Simulation summary

[optB88-vdW//rev-vdW-DF2] the reaction CH3* → CH2* + H* on Mo(110) precovered with 5.3 CH3 per nm², 1.12 nm² cell (remark: the same calculation in rev-vdW-DF2 missed its lab check on clean surfaces' barriers): activation barrier relative to the adsorbed reactant = 0.57 eV, difference in gas-referenced transition-state energy between the covered and clean surfaces (covered − clean) = 0.50 eV
[RPBE//rev-vdW-DF2] decomposition of adsorbed AlH₂(hfac) to adsorbed AlH₂ and adsorbed hfac on Ru(0001), hfac: hexafluoroacetylacetonate: activation barrier relative to the adsorbed reactant = 1.15 eV, energy of the activated complex relative to the reactant in the gas phase = -0.17 eV
[r2SCAN+rVV10//rev-vdW-DF2] *CHCHCHCCHCO → *CCHCHCCHCO + *H over Ir(111) (remark: the same calculation in rev-vdW-DF2 missed its lab check): activation barrier relative to the adsorbed reactant = 0.63 eV
[RPBE//rev-vdW-DF2] reaction AlCpCl2* → AlCpCl* + Cl* on Al/Co-terminated CoAl(110): activation barrier relative to the adsorbed reactant = 0.11 eV, energy of the activated complex relative to the reactant in the gas phase = -1.19 eV
[RPBE//rev-vdW-DF2] reaction hfac* → CHC(CF3)O* + CF3CO* on Rh(211), hfac: hexafluoroacetylacetonate: activation barrier relative to the adsorbed reactant = 0.41 eV
[optB88-vdW//rev-vdW-DF2] the reaction CH2CNHCH2* → CH2CNHCH* + H* on Co(0001) (remark: the same calculation in rev-vdW-DF2 missed its lab check): activation barrier relative to the adsorbed reactant = 0.46 eV
[optB88-vdW//rev-vdW-DF2] decomposition of chemisorbed or physisorbed AlClF to surface-bound AlCl and F on Al/Ni-terminated NiAl(110) (remark: the same calculation in rev-vdW-DF2 missed its lab check): activation barrier relative to the adsorbed reactant = 0.77 eV
[r2SCAN+rVV10//rev-vdW-DF2] cyclo[CH(SiI₂)CHCHCHCH](ads) → Cp(ads) + SiI₂(ads) on the Si-terminated (111) surface of C54-TiSi₂ (remark: the same calculation in rev-vdW-DF2 missed its lab check): activation barrier relative to the adsorbed reactant = 0.42 eV
[r2SCAN+rVV10//rev-vdW-DF2] CH₃C(CH)CH₂* dissociation into CH₃CCH₂* and CH* on the N/Ti-terminated TiN(100) surface (remark: the same calculation in rev-vdW-DF2 missed its lab check): activation barrier relative to the adsorbed reactant = 1.91 eV
[RPBE//rev-vdW-DF2] decomposition of chemisorbed or physisorbed SiH₃Cl to surface-bound SiH₃ and Cl on Co/Si-terminated CoSi₂(110) (remark: it probably has a faster way to split; the reactant is unbound in this method, so this means little): activation barrier relative to the adsorbed reactant = 0.65 eV
[RPBE//rev-vdW-DF2] *CCCHO → *CHCC + *O over Cu(111): activation barrier relative to the adsorbed reactant = 1.86 eV